Task: estimate the mBEEF result for a Ti substitutional on Cr (site 2 of 2) in Cr4 Mg1 S8 (R-3m) (1 in 8) (remark: doubtful: it includes the strain energy of another functional's geometry).
Answer: ΔE_sub -2.13 eV

Task: estimate the PBEsol result for a Hf substitutional on Zr (17-fold site) in Ga3 O1 Zr5 (P63/mcm) (1 in 20).
Answer: DOS within ~0.4 eV of EF 0.618 states/eV per atom

Q: What does HISS+SOC give for Ge2 La2 Sc1(100) surface (P4/mbm) (11.2 Å film) (remark: doubtful: the smearing may have much effect on the result)?
A: The workfunction is 2.38 eV.

Q: What does PBEsol give for C27 La2 Nb25 (I4/mmm) (middle pair) (remark: doubtful)?
A: The pair interaction energy (negative = attractive) is 0.628 eV.

Task: estimate the HSE06 result for Ag7 Au5 (Pmm2).
Answer: DOS within ~0.4 eV of EF 0.228 states/eV per atom

Task: estimate the r²SCAN result for a neutral Y-on-Sc antisite in Mg2Y3Sc (P4/mmm) (54-atom cell, from the pure elements).
Answer: formation energy 0.07 eV

Q: What does rev-vdW-DF2 give for the (101) surface of HfTiSi (P4/nmm) (9.9 Å film)?
A: The calculated energy gap is 0.00 eV.

Q: What does MS-PBEl give for a Lu substitutional on Ba in Ba2 Ir1 O4 (I4/mmm) (1 in 10) (remark: doubtful: it includes the strain energy of another functional's geometry)?
A: The ΔE_sub is -0.91 eV.